First-principles data

Within r2SCAN+rVV10, Rb2AuSb (Cmcm) is found to have an electron occupation of the 5p subshell per antimony atom of 4.4 and a mean energy of the filled antimony 5p states measured from the valence band edge of -1.37 eV.
tetragonal Pd-Sn-Bi compound Pd5SnBi (P4/mmm, #123) was studied in r2SCAN, where its electron occupation of the 6s subshell per bismuth atom equals 1.7, its E_F-referenced center of mass of the occupied Bi 6s partial DOS equals -11.51 eV, its electron occupation of the 6p subshell per bismuth atom equals 3.1 and its E_F-referenced center of mass of the occupied Bi 6p partial DOS equals -4.45 eV.
rhombohedral Ba2NAt (R-3m, #166) was studied in r2SCAN+rVV10, where its electron occupation of the 5p subshell per barium atom equals 6.0, its mean energy of the filled barium 5p states measured from the valence band edge equals -12.73 eV, its electron occupation of the 2p subshell per nitrogen atom equals 4.7, its mean energy of the filled nitrogen 2p states measured from the valence band edge equals -0.52 eV, its electron occupation of the 6p subshell per astatine atom equals 5.6 and its mean energy of the filled astatine 6p states measured from the valence band edge equals -3.00 eV.
Within r2SCAN+rVV10, rhombohedral ordered Mg0.75Cd0.25Br2 (R-3m, #166) is found to have an electron occupation of the 4d subshell per cadmium atom of 10, a mean energy of the filled cadmium 4d states measured from the valence band edge of -6.98 eV, an electron occupation of the 4p subshell per bromine atom of 5.7 and a mean energy of the filled bromine 4p states measured from the valence band edge of -1.53 eV.